Crystal	Space group	System	Functional	Remark	Phonon mean free path (below which 50% of the heat is carried) [nm]
rhombohedral ZnInGaO<sub>4</sub>	R3m	V_O, ordered configuration, O site (1 Ga, 3 Zn neighbors), charge state q = 0, n<sub>def</sub> = 1 × 10²⁰ cm⁻³, T = 300 K, BTE-RTA	r2SCAN + T-matrix and Boltzmann transport	this method missed its lab check; the real, disordered material conducts heat much less well; a lower structure may have been missed; this charge state may not be the stable one	200